Simulation summary

With HSE06+D3, we obtain for Te2Se (space group R3m, #160) a volume of 31 Å³ per atom.

With HSE12, we obtain for ScAgZnAl (space group F-43m, #216) a volume of 17 Å³ per atom.

Calculations on Mg4ZnHgAs4 (space group P3m1, #156) (under uniaxial strain of -1.5% in the [0001] direction) with PET-MAD-S 1.6+D3(BJ) (machine-learned potential) yield a volume of 20 Å³ per atom.

Calculations on ScTiPd6 (space group P4/mmm) (-1% biaxial strain in the (001) plane) with DFT-r2SCAN yield a volume of 15 Å³ per atom.

With MS-PBEl, we obtain for V2CO (space group P6_3/mmc, #194) a volume of 9 Å³ per atom.

With DFT-r2SCAN, we obtain for LuBiC3N6 (space group R3, #146) (biaxial ε∥ = +1%, (0001) plane) a volume of 16 Å³ per atom.

With DFT-HSE06, we obtain for AuInGeSe2S2 (space group C2, #5) (under uniaxial strain of -1.6% in the [100] direction) a volume of 25 Å³ per atom.

Calculations on Sr2HfAsO6 (space group P2_1/c, #14) with DFT-r2SCAN yield a volume of 13 Å³ per atom.